## F-covered monoclinic HfO2(-111), 18.3 F atoms/nm², ligand transfer F* + AlCl(CH3)2 → Cl* + AlF(CH3)2, which hands Cl to a top Hf atom (originally bonded to 5 F and 3 O; already with 1 Cl in place of as many F), cell area 1.31 nm²
RPBE//r2SCAN+rVV10 results
remark: not checked against measurements; the ligand ends on another atom; the starting surface has a lower form; the surface is metastable, as it has a lower form
ΔE_rxn from the most strongly bound state found to the separated products: 0.53 eV

## 4H-SiC(0001) with each top-layer Si atom saturated by one H, recoil ejection of SiH from the surface, kick 50° from the outward normal at a random open azimuth to the group SiH as a whole, which has 3 Si-C bonds to the surface and whose Si lies 1.49 Å below the highest atom, 0.98 nm² cell at 0 K
r2SCAN+rVV10 on r2SCAN geometries results
remark: not checked against measurements
single-point removal energy of neutral SiH with no geometry optimization: 10.50 eV

## interstitial O near the interface of amorphous Al2O3 on amorphous SiO2, 0.5 Å into the amorphous Al2O3 from interface 2, bonded to 1 O + 1 Si at charge +1, bonded to 1 Al + 1 Si at charge -2
r2SCAN results
remark: one site in one model; the defect moves or rebonds away from this site; the same calculation in HSE06 missed its lab check
effective Hubbard correlation energy U of the defect at charge -1: 0.63 eV

## ruthenium monosilicide (space group Pm-3m), Sn diffusing by the vacancy mechanism, starting from Sn_Ru + V_Ru, lowest-energy pair with Sn moved to the Si site
optB86b-vdW on r2SCAN geometries results
remark: not checked against measurements; may not be converged with the cell's size; the host rearranges differently round the pair and the lone vacancy
solute–vacancy binding enthalpy at 0 K (positive when the pair is bound): 0.55 eV